According to DFT-HSE06, K2Ge(OH)6 [R-3] has a calculated VBM–CBM gap of 6.27 eV.

At the DFT-r2SCAN level, Pt4InSn12 [Im-3] shows a calculated VBM–CBM gap of 0.00 eV.